Calculated properties

formula, symmetry, case, theory, remark, valence band maximum below the vacuum level [eV]
In3Ga2As5, Cm, "(010) surface, 6.4 Å film", PBE+D3(BJ), -, 4.8
LiBGeO4(100), No. 82, 4.5 Å thick, r²SCAN, -, 7.5
polar orthorhombic HfO2(100), No. 29, 7.8 Å thick, HSE06@PBE, -, 8.4
ScCu2AlO4 (scandium copper aluminum oxide), No. 164, "(11-20) surface, 4.5 Å thick", AM05, -, 4.1
Ba2S3, I41md, "(110) surface, 8.3 Å film", HSE, -, 5.0
BiSbSeTe2, -, "neutral tellurium vacancy (next to 2 Bi and 1 Sb) in a sheet, 20-atom supercell", GGA-PBEsol, doubtful, 4.7
ordered CsCl0.5Br0.5(10-10), No. 166, 4.4 Å thick, HSE06@PBE, -, 6.0
beta-BeO(001), -, 8.1 Å thick, GGA-PBEsol, -, 7.0